| compound | symmetry | system | method | remark | mean electron effective mass [electron masses] |
|---|---|---|---|---|---|
| AgYF4 | R-3m | - | PBEsol | - | 0.58 |
| SbAsSSeI2 | P21 | SL with (m, n) = (2, 2) | optB88-vdW | - | 0.29 |
| LiScSeS | P3m1 | 2 + 2 superlattice | PBEsol | doubtful: differences from other cells or methods may come from unequal k-meshes, smearings or other settings | 1.14 |
| Ge4SSeTe2 | Pm | - | rev-vdW-DF2 | - | 0.29 |
| Zn3Cd3S2Se2Te2 | Pm | SL with (m, n) = (1, 1) | vdW-DF-cx | - | 0.09 |
| ZrCl4 | P2/c | - | PBE+D3(BJ) | doubtful | 3.11 |
| KLaHfSnO6 | P4/mmm | SL with (m, n) = (2, 2) | PBEsol | - | 0.47 |
| MgLa2O4 | I4/mmm | - | PBEsol | - | 0.55 |